Within rev-vdW-DF2, the dissociation of adsorbed CH3OH into adsorbed CH2OH and H on Rh(100) is found to have a stretched C-H bond length in the TS geometry (bond breaking) of 1.45 Å, a magnitude of the imaginary frequency at the transition state in the rigid-slab approximation of 816 cm-1, a Q_ads^TS (Bader, net) of 0.00 e and an E_ZPE(TS) − E_ZPE(IS) of -0.16 eV.

the reaction Ir(EtCp)(cod)* → Ir(cyclo[CCH2CH2CHCHCH2CH2CH])(EtCp)* + H* on Ir(211) precovered with 1.1 (EtCp) per nm² (1.82 nm² cell, cod: 1,5-cyclooctadiene) was studied in rev-vdW-DF2 (remark: the barrier may be far too high, as the path may not begin at the reactant's lowest pose; the layer rearranges into a higher form than its reference, and a lower one may exist; the search may have missed a lower arrangement of the layer), where its stretched C-H bond length in the TS geometry (bond breaking) equals 1.43 Å, its magnitude of the imaginary frequency at the transition state in the rigid-slab approximation equals 572 cm-1, its Q_ads^TS (Bader, net) equals -0.23 e and its E_ZPE(TS) − E_ZPE(IS) equals -0.09 eV.